formula, symmetry, theory, result
Pd5Zn2, "C2/c, No. 15", r2SCAN, imaginary part of the dielectric constant due to interband transitions at 0.5 eV 71; imaginary part of the dielectric constant due to interband transitions at 0.75 eV 56; imaginary part of the dielectric constant due to interband transitions at 1 eV 49; imaginary part of the dielectric constant due to interband transitions at 1.25 eV 38; imaginary part of the dielectric constant due to interband transitions at 1.5 eV 30; imaginary part of the dielectric constant due to interband transitions at 2 eV 20
In2LaPt, "Cmcm, No. 63", r2SCAN, imaginary part of the dielectric constant due to interband transitions at 3 eV 11; imaginary part of the dielectric constant due to interband transitions at 5 eV 7.6